r2SCAN+rVV10 run on non-crystalline SiO2 with 4.1 surface OH groups per square nanometer, reaction O-H* + Mo(NtBu)2(NMe2)2 → O-Mo(NtBu)2(NMe2)* + HNMe2 (Mo(NtBu)2(NMe2)2 = bis(tert-butylimido)bis(dimethylamido)molybdenum) at a full inhibitor layer of (dimethylamino)trimethylsilane (bound by SiMe3(NMe2) + H* → SiC3H9* + C2H7N; 2.8 per nm²), 1.45 nm² surface unit cell (remark: not checked against measurements; one patch of a glass that a learned potential made; the slab has a lower form) finished: transition-state energy (relative to the separated reactants) = 1.43 eV, activation barrier (from the adsorbed state) = 2.10 eV, reaction energy (from the separated reactants to the adsorbed products) = 1.38 eV, reaction energy (from the separated reactants to the separated products) = 0.96 eV